DFT results

gas-phase ligand exchange Co(acac)2 + SiH(CH3)3 → CoH(acac) + Si(CH3)3(OC(CH3)(CHC(CH3)(O))), acac: acetylacetonate
functional: ωB97X-D3(BJ)
Co-H distance (new bond in the first product): 1.58 Å
Co-H Mayer bond order (new bond in the first product): 0.98
Hirshfeld charge on the Co in the first product: 0.37 e
Si-O distance (new bond in the second product): 1.68 Å
Si-O Mayer bond order (new bond in the second product): 1.01
Hirshfeld charge on the Si in the second product: 0.45 e